Calculated properties

1. bare Ru(10-10), surface Ru atom (bonded to 8 Ru; level with the surface's top heavy atom; one of 8 alike): PBEsol ΔSCF on r²SCAN+rVV10 geometries core-level Ru 3d5/2 binding energy (from the Fermi level, calibrated to one measured line) 279.53 eV, core-level Ru 3d5/2 binding-energy shift (relative to the substrate's own line) -0.46 eV